Calculated properties

With r2SCAN+rVV10, we obtain for a surface Al atom (bonded to 6 Ru and 4 Al, and to Cl and W of the adsorbate; level with the adsorbate-free surface's top heavy atom) beside reacted WOCl4 (split into Cl3OW (on Al and Ru) and Cl (on Al and Ru)) on bare RuAl(110) (coverage 1.00 per nm²) (remark: other products may be lower) a distance from Al to its nearest bonded Ru neighbour of 2.52 Å, an Al-Ru bond length (max) of 2.63 Å, a shortest Al–Al bond length of 2.92 Å, a length of the longest aluminum–aluminum bond of 3.00 Å, a r(Al_surf–Cl_ads) of 2.46 Å and a r(Al_surf–W_ads) of 3.20 Å.